{"formula": "YSc₂Te₄", "sg": "Cmcm", "xc": "r²SCAN+rVV10", "magnetic moment at the Sc site [Bohr magnetons]": 0.07}